a mean-field microkinetic model on r2SCAN+rVV10//rev-vdW-DF2 (worse than guessing on published processes) run on Ir(CH2CHCHCH2)Cp/H2 thermal ALD process for Ir on Ir(111), doses: 10 Pa for 2 s then 100 Pa for 10 s, with 5 s purges (remark: this model missed its lab check; the model has no sink for the precursor's carbon, so any that stays limits growth; no sign that the precursor is stable) finished: highest temperature of the ALD window (scanned from 50 to 400 °C) = 400 °C
r2SCAN+rVV10 run on wurtzite ZnO with Be on 25% of the cation sites, (0001) film at +3% biaxial strain, one quasi-random Zn36Be12O48 cell (remark: not checked against measurements) finished: electromechanical coupling kt² = 14.6 %
HISS run on InGaZnO4 (IGZO) (P2/m), H(i)–V(Zn), cation-ordered cell, M = 1 μB at charge +2, M = 0 μB at charge +1 (remark: the carrier changes its orbital on the way; from an extrapolated curve; such barriers missed their lab check, and real ones can be far lower) finished: classical capture barrier from the configuration-coordinate curves (hole capture at charge +1) = 0.04 eV
binary-encounter-Bethe (BEB) theory on Hartree-Fock orbitals with an ωB97M-V threshold run on gaseous InMeBr2, name: dibromo(methyl)indium (remark: not checked against measurements) finished: peak total electron-impact ionization cross section = 14.4 Å², electron energy at the peak of the ionization cross section = 67 eV
HSE06 ΔSCF on r2SCAN+rVV10 geometries run on (10-10) surface of AlN with one NH2 group bound to each outermost aluminum atom and one hydrogen atom to each outermost nitrogen atom, Si atom (in C3H9Si; bonded to 3 C, and to N of the surface) of the adsorbed product of the step N-H* + SiMe3(NMe2) → N-SiMe3* + HNMe2, surface concentration Γ = 1.08 nm⁻² (remark: not checked against measurements; the product may have lower forms) finished: core-level Si 2p3/2 binding-energy shift (relative to Si bonded to N and 3 C in gaseous SiMe3(NMe2)) = -1.20 eV
r2SCAN+rVV10 run on amorphous SiO2 surface carrying 4.1 × 10¹⁴ OH/cm², loss peak (mostly the O-H stretch of OH bonded to Si; the lower in wavenumber of 2 such) in the infrared difference spectrum (after less before, reacting groups only, field normal to the surface, 20 cm-1 line width) of the step O-H* + Si(nPr)Cl3 → O-Si(nPr)Cl2* + HCl, simulation cell of 1.5 nm² (remark: such values missed their lab check in r2SCAN+rVV10; one small patch, and a learned potential made the glass; the product may have lower forms) finished: harmonic wavenumber = 3832 cm-1
r2SCAN+rVV10//rev-vdW-DF2 run on HCO(ads) on PhEt/Mo(110) (PhEt coverage 1.7 nm⁻²), 1.75 nm² cell, PhEt: ethylbenzene (remark: the same calculation in rev-vdW-DF2 missed its lab check on clean surfaces; the search may have missed a lower arrangement of the layer; the clean surface's cell may differ in width) finished: change in adsorption energy from the clean surface (positive if weaker) = -0.03 eV
r2SCAN+rVV10 run on clean Si0.75Ge0.25(001)-(2×1) strained to Si (−1.0%), reaction Al (adatom) + Si (top layer) → Al (top layer) + Si (adatom) (an adatom's exchange into the top layer), surface supercell of 2.36 nm² (remark: not checked against measurements; one random arrangement of the alloy) finished: reaction energy = 0.27 eV
DD-r2SCAN + one-dimensional multiphonon theory with HSE06 coupling run on hexagonal gallium nitride, V(Ga)–Sn(Ga), net magnetization 3 μB (q = +1), 2 μB (q = 0) (remark: the spin is unsure; from an extrapolated curve; depends on where the coupling is taken; such values missed their lab check badly, and real capture can be far faster) finished: direct multiphonon capture cross-section at 300 K (hole capture at charge 0) = 4.2e-16 cm²
r2SCAN run on Si (silicon) (Fd-3m), Mo on an interstitial site at the 90° Lomer dislocation, Burgers vector 1/2⟨110⟩, line along ⟨110⟩, glide plane (001), core structure: 5/7 ring, one defect per 15.4 Å of line (remark: this method missed its lab check; the crystal between the cell's cores is strongly sheared) finished: binding energy to the dislocation (positive if they attract, Fermi level 0.21 eV above the valence band) = 0.73 eV, binding energy to the dislocation (positive if they attract, Fermi level 0.54 eV above the valence band) = 0.73 eV
HSE06 on r2SCAN geometries run on amorphous In-Ga oxide (In:Ga = 2:1), O atom (bonded to 3 In at 2.08 to 2.10 Å), defect-free, quenched sample 1 (remark: such values missed their lab check; a learned potential made the glass) finished: quadrupole coupling C_Q of ¹⁷O = 5.34 MHz
r2SCAN + a Boltzmann size-effect model run on D022 HfGa3 (I4/mmm), (110) top surface, current along [1-11], single crystal with fully diffuse surfaces (remark: not checked against measurements; its bulk resistivity comes from a calculation that missed its lab check) finished: thin-film resistivity at 295 K (5 nm thick) = 23.1 μΩ cm, thin-film resistivity at 295 K (10 nm thick) = 17.8 μΩ cm, thin-film resistivity at 295 K (20 nm thick) = 14.9 μΩ cm
HSE06 ΔSCF on r2SCAN+rVV10 geometries run on gaseous bis(1-dimethylamino-2-methyl-2-propoxo)germanium (Ge(dmamp)2), C atom (bonded to 3 H and C; the lower in binding energy of 2 such; one of 2 alike), isolated molecule finished: core-level C 1s binding energy (from the vacuum level, calibrated to one measured line) = 289.69 eV, core-level C 1s binding-energy shift (relative to C bonded to 4 H in gaseous CH4) = -1.15 eV
B2GP-PLYP-D3(BJ)//ωB97X-D3(BJ) run on gas-phase dissociative electron attachment e⁻ + isoprene → CH3CCH2 + C2H3⁻, parent molecule: 2-methyl-1,3-butadiene (remark: not checked against measurements) finished: thermochemical threshold energy at 0 K = 4.17 eV
r2SCAN run on wurtzite ZnO (P63mc), P on Zn's site, charge +3, C3v symmetry, local vibrational mode: the 2nd highest of 3 found about its light atoms, mainly a stretch of O-P (remark: its lab check passed, but had no case like this; further local modes may be missing) finished: isotope shift of the harmonic wavenumber (¹⁸O in place of ¹⁶O at an O 1.57 Å from the defect's P) = -14.7 cm-1
r2SCAN+rVV10 run on β-Si3N4(0001) with 6.0 NH2 and 6.0 NH per nm², band of the N-H stretch of weakly hydrogen-bonded NH2 bonded to Hf and Si (the higher in wavenumber of 2 such; one mode per cell) at the reacting site after the step N-HfCl3* + NH3 → N-HfCl2(NH2)* + HCl (earlier: HfCl4 binds at N-H and loses Cl as HCl), 1.5 nm² cell (remark: the product may have lower forms) finished: mean length of the stretching bonds = 1.015 Å, Cartesian force constant between the bond's two atoms (along the bond) = 40.1 eV/Å², hydrogen-bond length from H to N = 2.26 Å
r2SCAN+rVV10 run on MgSiO3 glass, reaction Si-O + H2O → Si-OH + H-O of one molecule with one Si-O bond, at one 1.62 Å bond picked as typical, with the attacked Si bonded to 4 O, and the leaving O to 1 Si and 2 Mg at angles of 98° and 130° to the bond, with the molecule beside it, before it reacts (remark: a learned potential made the glass; other bonds change too) finished: distance from the attacked Si to the leaving O = 1.60 Å, distance from the attacked Si to the molecule's O = 4.07 Å, distance from the molecule's O to the transferred H = 0.99 Å, distance from the leaving O to the transferred H = 3.18 Å
PBEsol on r2SCAN+rVV10 geometries run on shorted TiC/BaTiO3/TiC ferroelectric capacitor (tetragonal P4mm film, all layers (001)-oriented), 16 cation planes thick, ending in TiO2 below and BaO above, rock-salt TiC strained to fit the film, abrupt single-domain model (remark: not checked against measurements; the electrode is strained by up to 8.2%; a band edge may be pinned at the Fermi level; sensitive to the k-mesh; carriers spilled into the film in r2SCAN+rVV10, so barriers and fields reflect a pinned band edge, not the interface) finished: difference between the polarities in the two interfaces' mean electron barrier (polarized up minus down) = 0.59 eV
ωB97M-V//ωB97X-D3(BJ) run on gas-phase dissociative ionization e⁻ + SnH2(NHMe2) → SnH2 + HNMe2⁺ + 2 e⁻ (remark: not checked against measurements) finished: thermochemical threshold energy at 0 K = 9.22 eV
ωB97X-D3(BJ) run on gaseous Hf(tBu)Cl3, name: (tert-butyl)trichlorohafnium finished: zero-point energy = 3.373 eV
r2SCAN+rVV10 run on Zn-Si codoped zincblende Al0.75Sc0.25N with 2.08% and 2.08% of the cations replaced, respectively, 0 GPa, Al34Sc12SiZnN48 quasirandom supercell, single configuration (remark: not checked against measurements) finished: energy relative to the wurtzite phase = 97.9 meV per formula unit
CCSD(T)//ωB97X-D3(BJ) run on dissociative attachment of a free electron to SiH3Br (gas phase, products SiH3⁻ and Br) (remark: not checked against measurements) finished: thermochemical threshold energy at 0 K = 2.50 eV
binary-encounter-Bethe (BEB) theory on Hartree-Fock orbitals with an ωB97M-V threshold run on gaseous SnCl2(NMe2), name: dichloro(dimethylamido)tin (remark: not checked against measurements; its ionization threshold is unsure) finished: electron-impact ionization rate coefficient (Maxwellian electrons, kT = 2 eV) = 5.8e-16 m³/s, electron-impact ionization rate coefficient (Maxwellian electrons, kT = 3 eV) = 4.3e-15 m³/s, electron-impact ionization rate coefficient (Maxwellian electrons, kT = 5 eV) = 2.6e-14 m³/s, electron-impact ionization rate coefficient (Maxwellian electrons, kT = 10 eV) = 1.3e-13 m³/s
ωB97M-V//ωB97X-D3(BJ) run on gaseous IrOF4, name: tetrafluorooxoiridium (remark: spin-contaminated) finished: change in the anion's energy on relaxing from the neutral's geometry = -0.84 eV